| Crystal | Space group | Case | Theory | Electron affinity [eV] | experiment |
|---|---|---|---|---|---|
| SnPb2S3 | I4/mmm, No. 139 | (110) slab, 8.9 Å film | PBE | 3.52 | - |
| brizziite (sodium antimonate) | - | (11-20) slab, 5.3 Å film | HSE06@PBE | 4.03 | - |
| ZrSe3 | - | sheet | r²SCAN | 4.71 | - |
| 2H-SnS2 | P-3m1 | sheet, 1 layer | r²SCAN | 5.19 | SnS2 (P-3m1): electron affinity = 4.16 eV (single crystal, 300 K, slight surface contamination, possible band bending, XPS and IPES) |
| Hf2N2O | I4/mmm, No. 139 | (101) slab, 11.2 Å film | WC | 2.95 | - |
| stishovite (silica) | P4_2/mnm, No. 136 | (110) slab, 12.0 Å film | PBE | 4.10 | SiO2 (amorphous): electron affinity = 0.9 eV (298 K) |
| LiBiCl4 | C2/m, No. 12 | two-dimensional (2D) nanosheet, 1 layer | PBE+D3(BJ) | 4.55 | - |
| ordered Si0.5Ge0.5 | Pmma, No. 51 | (100) slab, 7.9 Å film, hydrogen-capped | revPBE | 3.23 | - |